First-principles data

Formula	Functional	Remark	Result
a-Zr0.92Al0.08O0.96N0.667	r²SCAN+rVV10	a learned potential made the glass	density 5.434 g/cm³; Young's modulus 157.116 GPa; mean coordination of the cations 5.893; mean bond length 2.141 Å; formation energy -2.763 eV/atom
amorphous 44.6SiO2·20.5Ta2O5·34.9HfO2	r²SCAN+rVV10	a learned potential made the glass	density 5.83 g/cm³
a-W64N36	r²SCAN	a learned potential made the glass	density 15.548 g/cm³; mean coordination 9.147; mean bond length 2.615 Å; formation energy 0.042 eV/atom
a-Ge23Sb12Te56Se9	r²SCAN+rVV10	a learned potential made the glass	density 5.433 g/cm³; Young's modulus 21.205 GPa; mean coordination 2.677; mean bond length 2.703 Å; formation energy 0.004 eV/atom